First-principles data

I<sub>3</sub>NiRb (space group P6<sub>3</sub>/mmc) | r2SCAN+U+rVV10 | electron effective mass in the ab plane: 3.0 mₑ | m<sub>e</sub>* along c: 14 mₑ
Li<sub>4</sub>Sb<sub>2</sub>Sr (space group R-3m) | r²SCAN | electron effective mass in the ab plane: 0.51 mₑ | m<sub>e</sub>* along c: 0.28 mₑ
PtSe<sub>2</sub> (space group R-3m) | r2SCAN+rVV10 | electron effective mass in the ab plane: 0.39 mₑ | m<sub>e</sub>* along c: 0.44 mₑ
Li<sub>2</sub>NbSe<sub>4</sub>Ta (space group P-6m2) | r²SCAN | electron effective mass in the ab plane: 0.69 mₑ | m<sub>e</sub>* along c: 0.46 mₑ
NiAl2O4 (space group Cm) | r2SCAN+U | electron m* (∥ b): 6.9 mₑ
AgBr<sub>2</sub>Cl<sub>2</sub>Rb<sub>2</sub> (space group Pmm2) | r2SCAN+rVV10 | electron m* (∥ b): 3.0 mₑ | m<sub>e</sub>* along c: 5.0 mₑ
Ca2YNbO6 (space group P21/c) | r²SCAN | electron m* (∥ b): 1.0 mₑ | conduction-band effective mass at 12° from the a axis: 1.3 mₑ | electron effective mass in a direction tilted 12 degrees from the perpendicular to the ab plane: 1.4 mₑ
CoSe<sub>3</sub>Y<sub>4</sub> (space group P2/c) | r²SCAN | effective mass m<sub>n</sub>* for electrons 12° away from [101]: 0.71 mₑ | effective mass m<sub>n</sub>* for electrons 10° away from [10−1]: 0.90 mₑ | electron m* (∥ b): 1.1 mₑ
CrLi<sub>3</sub>NaO<sub>6</sub>Sb (space group C2) | r2SCAN+U | effective mass of conduction electrons along a direction inclined 2° to the reciprocal lattice vector a*: 0.62 mₑ | electron m* (∥ b): 0.65 mₑ | effective mass of electrons at an angle of 2° to the crystallographic c axis: 1.0 mₑ
As<sub>2</sub>Ga<sub>2</sub>Sr (space group P2/m) | r²SCAN | electron m* (∥ b): 0.10 mₑ | effective mass of conduction electrons along a direction inclined 23° to the reciprocal lattice vector a*: 0.14 mₑ | effective mass m<sub>n</sub>* for electrons 13° away from [10−1]: 0.37 mₑ
NaPuSiS4 (space group P-1) | r²SCAN | effective mass m<sub>n</sub>* for electrons 4° away from [1−10]: 3.7 mₑ
Ag<sub>3</sub>AsO<sub>4</sub> (space group R3c) | r²SCAN | electron effective mass in the ab plane: 0.49 mₑ | m<sub>e</sub>* along c: 0.35 mₑ
AuBO3 (space group P21/c) | r2SCAN+rVV10 | m<sub>e</sub>* along c: 0.60 mₑ | electron m* (∥ b): 0.95 mₑ | effective electron mass along a*: 20 mₑ
Cl<sub>6</sub>K<sub>3</sub>V (space group P2<sub>1</sub>/c) | r2SCAN+U+rVV10 | effective mass of conduction electrons along a direction inclined 19° to the reciprocal lattice vector a*: 20 mₑ | electron m* (∥ b): 35 mₑ
Ba<sub>4</sub>O<sub>9</sub>Ta<sub>2</sub> (space group C2/c) | r²SCAN | effective mass m<sub>n</sub>* for electrons 2° away from [10−1]: 0.55 mₑ | electron m* (∥ b): 0.59 mₑ | effective mass m<sub>n</sub>* for electrons 27° away from [101]: 4.0 mₑ
AsCsLi<sub>2</sub> (space group Pmmn) | r2SCAN+rVV10 | electron m* (∥ b): 0.25 mₑ | m<sub>e</sub>* along c: 0.26 mₑ | effective electron mass in the a direction: 0.38 mₑ
C5H4AgN2O6Re (space group P21/c) | r2SCAN+rVV10 | electron effective mass in a direction tilted 2 degrees from the perpendicular to the ab plane: 5.2 mₑ | conduction-band effective mass at 2° from the a axis: 5.8 mₑ | electron m* (∥ b): 12 mₑ
MgMn3TiO8 (space group Cm) | r2SCAN+U | effective mass of electrons at an angle of 3° to the crystallographic c axis: 2.2 mₑ | effective mass of conduction electrons along a direction inclined 3° to the reciprocal lattice vector a*: 4.2 mₑ | electron m* (∥ b): 6.6 mₑ
Cl<sub>6</sub>GeHf (space group P-31c) | r2SCAN+rVV10 | electron effective mass in the ab plane: 11 mₑ | m<sub>e</sub>* along c: 35 mₑ
B<sub>4</sub>S<sub>7</sub>Sr (space group Pmn2<sub>1</sub>) | r²SCAN | effective electron mass in the a direction: 0.32 mₑ | m<sub>e</sub>* along c: 0.91 mₑ | electron m* (∥ b): 6.6 mₑ
Ac<sub>2</sub>NpS<sub>6</sub>Tl<sub>2</sub> (space group C2/m) | r2SCAN+rVV10 | effective mass of conduction electrons along a direction inclined 13° to the reciprocal lattice vector a*: 7.6 mₑ | electron m* (∥ b): 7.8 mₑ | effective mass of electrons at an angle of 13° to the crystallographic c axis: 21 mₑ
O<sub>5</sub>SiSrV (space group C2/c) | r2SCAN+U | m<sub>e</sub>* along c: 0.72 mₑ | effective electron mass along a*: 17 mₑ
KNaO<sub>8</sub>Re<sub>2</sub> (space group C2/m) | r²SCAN | conduction-band effective mass at 16° from the a axis: 4.0 mₑ | electron effective mass in a direction tilted 16 degrees from the perpendicular to the ab plane: 6.7 mₑ | electron m* (∥ b): 7.5 mₑ
Sr2CuO2I (space group R-3m) | r²SCAN | electron effective mass in the ab plane: 0.91 mₑ | m<sub>e</sub>* along c: 2.2 mₑ
Li2UMoO6 (space group P1) | r2SCAN+U | effective mass m<sub>n</sub>* for electrons 16° away from [1−1−1]: 34 mₑ
C<sub>5</sub>H<sub>8</sub>O<sub>5</sub>Zn (space group P2<sub>1</sub>/c) | r2SCAN+rVV10 | electron effective mass in a direction tilted 28 degrees from the perpendicular to the ab plane: 15 mₑ | electron m* (∥ b): 19 mₑ | conduction-band effective mass at 28° from the a axis: 22 mₑ
Br<sub>3</sub>CsRbTl (space group P2<sub>1</sub>/m) | r2SCAN+rVV10 | electron m* (∥ b): 0.66 mₑ | effective electron mass in the a direction: 12 mₑ
HfS<sub>6</sub>Ti<sub>2</sub> (space group P-31m) | r2SCAN+rVV10 | electron effective mass in the ab plane: 0.58 mₑ | m<sub>e</sub>* along c: 1.6 mₑ
MnO<sub>12</sub>TiV<sub>4</sub> (space group C2) | r2SCAN+U | effective mass of electrons at an angle of 8° to the crystallographic c axis: 4.3 mₑ | electron m* (∥ b): 9.1 mₑ | effective mass of conduction electrons along a direction inclined 8° to the reciprocal lattice vector a*: 9.7 mₑ
double perovskite La<sub>2</sub>NiO<sub>6</sub>Pt | r2SCAN+U | electron m* (∥ b): 1.8 mₑ | effective mass of electrons at an angle of 3° to the crystallographic c axis: 1.9 mₑ | effective mass of conduction electrons along a direction inclined 3° to the reciprocal lattice vector a*: 2.0 mₑ
CrF<sub>6</sub>HgTl (space group P312) | r2SCAN+U | electron effective mass in the ab plane: 0.99 mₑ | m<sub>e</sub>* along c: 1.3 mₑ
RbCdAlF6 (space group Imma) | r²SCAN | electron m* (∥ b): 0.57 mₑ | m<sub>e</sub>* along c: 0.67 mₑ | effective electron mass in the a direction: 0.68 mₑ